Computed values

- Sc6Ti6Ta4C15 (space group Im-3m), interstitial H: r2SCAN binding energy of a single interstitial H atom 1.53 eV, relaxation volume of one H interstitial -0.6 Å³, M_tot(host cell + one H atom) − M_tot(host cell) -0.79 μ_B
- Sc7Sb3Te6 (space group P-31m), hydrogen interstitial: r²SCAN+rVV10 binding energy of a single interstitial H atom -0.96 eV, relaxation volume of one H interstitial 0.4 Å³, M_tot(host cell + one H atom) − M_tot(host cell) 0.00 μ_B
- half-Heusler CoTiSb (space group F-43m), hydrogen interstitial: r²SCAN+rVV10 binding energy of a single interstitial H atom -1.27 eV, relaxation volume of one H interstitial 3.4 Å³, M_tot(host cell + one H atom) − M_tot(host cell) 0.77 μ_B
- PdScLu (space group P-62m), hydrogen interstitial: r2SCAN binding energy of a single interstitial H atom 0.66 eV, relaxation volume of one H interstitial 0.7 Å³, M_tot(host cell + one H atom) − M_tot(host cell) 0.86 μ_B